Computed values

Compound	Symmetry	Case	Theory	Remark	Calculated energy gap [eV]
Mg$_2$SSe	P$\bar{4}$m2	(100)-plane biaxial strain: +1.5%, cell clamped out of plane	TASK	-	4.93
WSr$_2$BaO$_6$	C2/m	-	DD-RSH-CAM	-	5.63
PbHgSTe	Pmm2	on the lattice of CdHgSTe	DFT-HSE06	-	1.03
InHfSc$_2$C	P4/mmm	[110] axis strained uniaxially by +1%	DFT-HSE06	-	0.00
Y3Au2Si	P4/mmm	-	DFT-HSE06	-	0.00
NbGaBa$_2$O$_6$	I4/mmm	keeping the Sr$_2$GaNbO$_6$ lattice	DFT (LDA)	-	3.53
CdZn4S2Te3	R3m	+0.8% biaxial strain in the (10-10) plane	DFT-PBEsol	-	0.32
Al$_2$BiLaO$_6$	Imm2	-	RS-DDH+SOC	doubtful: the result may owe much to the strain of another method's geometry	4.57
CaPdAlSi2	I-4m2	-	HSE12s	-	0.00
CdPb$_4$S$_3$Se$_2$	I4mm	(110)-plane biaxial strain: +2.25%, cell clamped out of plane	DFT-HSE06	-	0.92
AlGa$_2$BSb$_4$	P$\bar{4}$2m	-	SCAN+rVV10	doubtful: the gap is so narrow that the bands may be crossed or inverted	0.09
AgLi$_4$Cl$_5$	R3m	[1$\bar{1}$00] axis strained uniaxially by -1%	DFT-HSE06	-	4.21
NiHf$_2$S$_4$	Cm	-	PBEsol+DMFT	-	0.29
Tl$_2$CdSiSe$_4$	I$\bar{4}$2m	-	SOGGA11	doubtful: it relaxed to a cell whose proportions differ from the given one's by over 8%	0.92
MoTi$_2$TaP$_4$	Pmm2	-	DFT-HSE06	-	0.00
Al$_3$Nb$_2$	P4/m	-	optB88-vdW	-	0.00